With optB86b-vdW on r²SCAN geometries, we obtain for tungsten diffusion via vacancies in Al3Ni2 [P-3m1, No. 164] (Al sublattice, paired with V_Al, rich limits at the elemental references or the onset of spontaneous vacancy formation, other compounds not considered) (remark: the same calculation in r2SCAN missed its lab check; diffusion in real samples may be far faster) an activation energy of diffusion with equilibrium vacancies, Ni-rich of 2.78 eV and an activation energy of diffusion with equilibrium vacancies, Al-rich of 3.81 eV.
With HSE06, we obtain for zirconium-site ruthenium (RuZr) in monoclinic ZrO2 [P2_1/c, No. 14] (q = +2, S = 1, approximate C1 symmetry) (remark: the ground state is unsure) a combined contribution of all oxygen atoms to the net spin magnetisation of 0.61 electrons, a combined contribution of all ruthenium atoms to the net spin magnetisation of 1.38 electrons and a combined contribution of all zirconium atoms to the net spin magnetisation of 0.01 electrons.
Calculations on Zn on Bi's site in Aurivillius-phase SrBi2Ta2O9 [Cmc21] with HSE06 yield a dNN(Zn–O) at q = +2 of 1.91 Å, an off-centre displacement of the Zn atom at charge +2 of 0.60 Å, a dNN(Zn–O) at q = -1 of 1.93 Å and an off-centre displacement of the Zn atom at charge -1 of 0.93 Å.
With HSEsol, we obtain for hafnium-site tin complexed with hafnium-site tin (SnHf–SnHf) in monoclinic HfO2 [P2_1/c, No. 14] (charge-state-specific ground-state geometry) (remark: not checked against measurements) a relaxation volume in charge state 0 of 0.3 Å³, a slope of the defect formation energy versus biaxial strain in the (001) plane (tensile positive) for charge state 0 of 58 meV/% and a dE_f/dε (uniaxial stress ∥ [100], tensile ε > 0, q = 0) of 1 meV/%.
Calculations on a Cl atom (bonded to H and 3 F) of intact adsorbed ClF3 on Si0.5Ge0.5(100), with OH on each dimer's Si and H on its Ge, on alternate sides of the row (coverage 0.82 per nm²) with r²SCAN+rVV10 (remark: one random arrangement of the alloy; at best metastable, as a reacted form is lower) yield an internuclear distance of the chlorine-hydrogen bond of 1.61 Å, a shortest Cl–F bond length of 1.79 Å, a maximum bond distance r_max(Cl–F) of 1.81 Å and a height relative to the topmost heavy atom of the surface before adsorption of 1.4 Å.
Calculations on the band of the C-O stretch of O bonded to C and Ru (the higher in wavenumber of 2 such; one mode per cell) at the reacting site after the step W(CO)6 → W(CO)5* + CO* on bare Ru(0001) (1.0 nm² cell) with PBEsol (remark: such values missed their lab check in r2SCAN+rVV10; the product may have lower forms) yield an ω_harm of 1508 1/cm.
With PBEsol ΔSCF on r²SCAN+rVV10 geometries, we obtain for a C atom (in C14H17Ru; bonded to H and 2 C, and to 2 Ta of the surface) of reacted Ru(EtCp)2 (split into C14H17Ru (on Ta) and H (on Ta)) on pristine Ta(110) (surface concentration Γ = 0.81 nm⁻²) (remark: not checked against measurements; other products may be lower) a core-level C 1s binding-energy shift (relative to C bonded to H, 2 C and Ru in gaseous Ru(EtCp)2, the lower in binding energy of 2 such, after adding the adsorbate-free surface's work function) of -0.53 eV.
Calculations on interstitial arsenic (As_i) in Bi3SbTe6 [R-3m, No. 166] (alloy with ordered site occupancies) with G0W0 from r²SCAN + r²SCAN+rVV10 relaxation energies (remark: a lower state may be missing; spin-orbit coupling matters here, and is left out; not converged with the cell's size; not checked against measurements) yield a (1+/1-) level relative to the valence band maximum of 0.45 eV.
Calculations on ZrN [Fm-3m, No. 225] (equitriaxial tensile stress state) with r²SCAN (remark: past the first instability in r2SCAN) yield a deformation energy at mean linear strain εm = 20% of 1946.5 meV atom⁻¹.
With r²SCAN, we obtain for ordered Ti-for-Mo substitution (1 per 16 Mo sites) in Mo [Im-3m, No. 229] (neutral Mo15Ti supercell, space group Pm-3m, uniaxial tension along [100], transverse stresses relaxed) a relative change in volume ΔV/V0 under 1% tensile strain of 0.5 %, a relative change in volume ΔV/V0 under 2.5% tensile strain of 1.2 %, a relative change in volume ΔV/V0 under 5% tensile strain of 2.4 %, a relative change in volume ΔV/V0 under 7.5% tensile strain of 3.6 %, a relative change in volume ΔV/V0 under 10% tensile strain of 4.7 % and a relative change in volume ΔV/V0 under 12.5% tensile strain of 5.4 %.
With HISS, we obtain for interstitial H in amorphous In-Sn-Zn oxide (In:Sn:Zn = 3:1:2) (remark: a learned potential made the glass; not checked against measurements; in r2SCAN it would probably ionise first at some sites; a larger cell would probably lower r2SCAN's barrier at some sites) a standard deviation of the minimum single-jump activation energy across sites (H hopping among metals, charge -1) of 0.63 eV.
With ωB97M-V/C-PCM//B3LYP-D4, we obtain for the aqueous cleavage of the Si-Ge bond of Si(OH)2-Ge on an edge of a ten-atom cage cut from silicon and capped with H, as on a (100) face, with Si elsewhere (a cluster model of SiGe) by OH⁻ (3 extra explicit H2O, [etchant] = 1 M, associative pathway) (remark: this method missed its lab check) a G(reactant complex) − G(separated reactants) at 25 °C of -27.6 kJ mol⁻¹, a ΔG_TS1 relative to the sum of the isolated reactants (Si–O bond making, T = 25 °C) of 26.0 kJ mol⁻¹, a free-energy difference at 25 °C (first intermediate, an adduct, minus separated reactants) of -16.1 kJ mol⁻¹, a free energy of intermediate 2, with the bond cleaved and a new group on the centre, relative to the isolated reactants at 25 °C of -63.5 kJ mol⁻¹, a ΔG(separated reactants → H-transfer TS3) at 25 °C of -34.5 kJ mol⁻¹ and a ΔG(separated reactants → product complex) at 25 °C of -90.4 kJ mol⁻¹.
Calculations on one NO molecule in porous methylated silica glass (SiCOH) containing two CH3 groups per three Si (modeled by Si27C18O45H54) (lowest-energy solute site in one amorphous cell, centred 3.07 Å from the nearest atom of the solute-free host, minimum solute–host separation r(O–H) = 2.78 Å) with PBE0-D3(BJ) on r²SCAN+rVV10 geometries (remark: not checked against measurements; the glass is a bond-switching model; the search can miss sites where the gas takes an electron or reacts) yield a solution energy (relative to the free gas, negative if bound) of -0.23 eV.
With HSE06, we obtain for Se on Si's site next to Zn on Si's site in diamond cubic Si [Fd-3m] (charge +1, spin 1/2, about Cs symmetry, nucleus: Si with 4 Si at 2.36 to 2.37 Å, 3.82 Å from the atom with the most spin, mean of 2 alike) (remark: probably depends on the cell's size; the isotropic part lacks core polarization) a smallest-magnitude principal value of the ²⁹Si hyperfine tensor of -3.42 MHz, an intermediate-magnitude principal value of the ²⁹Si hyperfine tensor of -3.97 MHz and a silicon-29 hyperfine interaction along the principal axis of strongest coupling of -17.1 MHz.
Calculations on aqueous [Zr(C7H5O2)(OH)3(H2O)2] (octahedral, singlet, ligand bound by 1 carboxyl O; ligand, in any protonation state: benzoate) with B3LYP-D4/C-PCM with 12 explicit outer waters yield a dav(Zr–O_carboxyl) of 2.186 Å, a mean Zr–O(hydroxo) distance of 2.000 Å, a d_avg(Zr–OH₂) of 2.323 Å, a number of H-bonds donated to outer-shell waters of 6 and a H-bond count with outer waters (solute as acceptor) of 5.
With r²SCAN, we obtain for an O atom (bonded to 4 In; 3.76 Å from the defect) at interstitial H (charge +1; as a hydroxyl; nearest metals Ga at 2.5 Å, In at 2.6 Å, In at 2.9 Å, In at 3.0 Å and In at 3.1 Å) in amorphous In-Ga-O with In:Ga = 3:1 (remark: such values missed their lab check; a learned potential made the glass; the sign means little, as η is near 1) a ¹⁷O QCC (C_Q) of 1.98 MHz and a η (EFG) of 1.
Calculations on a Ga vacancy with added 3 H near the interface of Al2O3 on As-terminated In0.5Ga0.5As(001) (d = 5.4 Å into In0.5Ga0.5As, interface 1: upper As-term. In0.5Ga0.5As(001)/Al2O3) with HSE06 (remark: one site in one model; this method missed its lab check) yield a Fermi contact coupling of 75As at the atom carrying the most spin, charge state +1 of 324.0 MHz.
Calculations on hafnium-site zinc (ZnHf) in HfSiO4 [I4_1/amd, No. 141] (μ_tot(q = +2) = 2 μB, μ_tot(q = +1) = 1 μB) with HISS + one-dimensional multiphonon theory with HSE06 coupling (remark: the same atoms are lower as another defect; such values missed their lab check badly, and real capture can be far faster) yield a hole capture cross section by direct multiphonon emission at 300 K for the defect in charge state +1 of 4e-20 cm².
Calculations on O_C at the C core of the Frank partial bounding an intrinsic stacking fault in SiC [P6_3mc, No. 186] (4H polytype, b = 1/4[0001], ξ along ⟨11-20⟩, faulted (0001) plane, lowest-energy core among those searched, 12.3 Å line length per defect) with r²SCAN (remark: not checked against measurements) yield a Fermi level above the bulk VBM at which the defect at the core changes between charge states +1 and 0 of 1.22 eV, a bulk defect level (+2/+1) above Ev of 1.70 eV and a bulk defect level (+1/0) above Ev of 1.97 eV.
Calculations on a surface Si atom (bonded to 4 Ni and Si, and to F of the adsorbate; 0.1 Å above the adsorbate-free surface's top heavy atom; one of 2 alike) beside reacted SF4 (split into F2S (on Ni) and 2 × F (on Si)) on bare NiSi(010), in the setting Pnma, whose b is the shortest axis (coverage 0.89 per nm²) with PBEsol ΔSCF on r²SCAN+rVV10 geometries (remark: its lab check passed, but had no case like this; the thin slab distorts; the surface is metastable, as it has a lower form; other products may be lower) yield a BE(Si 2p3/2) relative to the Fermi edge with single-line experimental calibration of 100.20 eV and a Si 2p3/2 CLS relative to the substrate component of 0.43 eV.
With r²SCAN+rVV10, we obtain for the reaction Al-O + HCl → Al-Cl + H-O of one molecule with one Al-O bond in a-LaAlO3 (bare site, typical 1.76 Å Al–O bond with attacked Al (4 O) and leaving O (2 Al, 1 La, angles to the bond 120°, 134°)) (remark: a learned potential made the glass) a net Bader charge of the aluminum atom under attack of 2.46 e and a net atomic charge of the leaving O from Bader analysis of -1.63 e.
Calculations on a loss peak (mostly the bend of OH bonded to Hf and Si) in the infrared difference spectrum (after less before, reacting groups only, field normal to the surface, 20 cm-1 line width) of the step O-HfCl3* + Me2NNH2 → O-HfCl2(NHNMe2)* + HCl (earlier: HfCl4 binds at O-H and loses Cl as HCl) on α-cristobalite SiO2(101) with 4.9 single silanols per nm² (1.6 nm² cell) with r²SCAN+rVV10 (remark: not checked against measurements; the product may have lower forms) yield an IR intensity loss per cell (equivalent single line of the same peak height) of 140 km/mol.
Calculations on the recoil ejection of SO2 from the surface of monolayer MoS2 decorated with O at 11.5 per nm² (1.40 nm² cell, 0 K, one simulation of a 2.747 eV kick along the outward normal to the whole SO2 unit, which is anchored by 2 S-O bonds and whose S sits 3.55 Å below the top atom) with r²SCAN molecular dynamics (remark: may be off, as the trajectory didn't conserve energy well) yield a potential energy change at 20.04 fs of 1.02 eV, a potential energy change at 50.04 fs of 1.96 eV, a potential energy change at 98.04 fs of 1.88 eV, a potential energy change at 161.04 fs of 1.68 eV, a potential energy change at 227.04 fs of 1.81 eV and a potential energy change at 302.03 fs of 2.09 eV.
With HSE06, we obtain for silicon-site manganese (MnSi) in sinoite (Si2N2O) (μ_tot(q = 0) = 3 μB, μ_tot(q = -1) = 4 μB) (remark: such barriers missed their lab check, and real ones can be far lower) a nonradiative hole capture barrier in the Marcus approximation, charge state -1 before capture of 0.34 eV.
Calculations on palladium diffusion via vacancies in NbN [P-6m2, No. 187] (on the Nb sublattice, in a pair with one Nb vacancy) with RPBE on r²SCAN geometries (remark: the same calculation in r2SCAN missed its lab check) yield an activation energy of diffusion at a fixed vacancy concentration of 1.91 eV.
With r²SCAN on r²SCAN+rVV10 geometries, we obtain for a Cl atom (bonded to In, and to Rh of the surface; one of 3 alike) of intact adsorbed InCl3 on pristine Rh(111) (surface concentration Γ = 1.01 nm⁻²) (remark: at best metastable, as a reacted form is lower) a ground-state QTAIM charge of Cl of -0.52 e, a Bader charge of Cl with the core hole (hole charge included) of -0.02 e and a gain in QTAIM electron population of the adsorbate due to the core hole (exaggerates the charge transfer) of 0.71.
Calculations on the reaction O-H* + Ta(NMe2)5 → O-Ta(NMe2)4* + HNMe2 (first ligand exchange) on hydroxyl-covered (0001) face of hexagonal La2O3 with an areal density of 10.0 OH nm⁻² (lateral cell area of 1.20 nm²) with HSE06-D3(BJ)//r²SCAN+rVV10 (remark: not checked against measurements) yield a binding energy before reaction (negative if bound) of -1.55 eV, a reaction energy with both reactants and products at infinite separation of -2.05 eV, a reaction energy ΔE, separated reactants → separated products, at the most favorable site found of -2.14 eV, a reaction energy to the adsorbed product state, referenced to the separated reactants, before desorption of -2.26 eV and a ΔE_des of the gaseous product of 0.21 eV.
Calculations on the reactant complex of the gas-phase ligand exchange SiH(N(CH3)2)3 + AlCl3 → SiCl(N(CH3)2)3 + AlHCl2 (singlet) with r²SCAN-D4//ωB97X-D3(BJ) (remark: not checked against measurements) yield a ΔH(298 K) relative to separated reactants of -140.9 kJ mol⁻¹.
Calculations on an O atom (bonded to C, and to Si of the surface; one of 2 alike) of intact adsorbed CO2 on bare (0001)-oriented β-Si3N4 surface (surface concentration Γ = 0.67 nm⁻²) with PBEsol ΔSCF on r²SCAN+rVV10 geometries (remark: not checked against measurements; the surface is metastable, as it has a lower form) yield an O 1s core-level shift (CLS) from the line of O bound to C in gas-phase CO2 of -2.40 eV.
With rev-vdW-DF2, we obtain for Ir(C2H4)2Cp adsorbed on Ir(111) precovered with 3.7 NH per nm² (1.61 nm² cell) (remark: this method missed its lab check on clean surfaces; the layer has a lower arrangement that the search missed; the search may have missed a lower arrangement of the layer) a formation energy (against Ir(C2H4)2Cp(g)) of -0.94 eV.
With HSE06 ΔSCF on r²SCAN+rVV10 geometries, we obtain for an N atom (in C8H25HfN4; bonded to H, 2 C and Hf; donating an H bond to O) of reacted Hf(NMe2)4 (turned into C8H25HfN4 (with H from the slab, on In and O)) on OH-terminated bixbyite In2O3(111) with a bridging OH density of 3.4 nm⁻² (surface concentration Γ = 0.56 nm⁻²) (remark: its lab check passed, but had no case like this; other products may be lower) a BE(N 1s) relative to E_vac of the surface prior to adsorption (single-line experimental calibration) of 403.56 eV.
Calculations on an O atom (bonded to 1 Ga and 2 Zn; to 1 Ga and 3 Zn without the defect; 2.98 Å from the defect) at interstitial H (charge +1; as a hydroxyl; nearest metals Zn at 2.4 Å, Zn at 2.6 Å, Zn at 2.8 Å, Ga at 2.9 Å and In at 3.0 Å) in amorphous In-Ga-Zn-O (In:Ga:Zn = 1:1:2) with r²SCAN (remark: not checked against measurements; a learned potential made the glass; includes a lasting rearrangement of the glass; without the cell's charged background, about 0.2 eV higher per unit of positive charge; with the core hole its sign may differ) yield an initial-state O 1s binding energy relative to the average for oxygen in the defect-free film of -0.18 eV and a ΔEB(O 1s, initial state) with respect to the same site in the defect-free cell of -0.72 eV.